Calculated properties

WC run on WAs2 (space group C2/m), (100) surface, 16.0 Å film finished: electron work function = 4.7 eV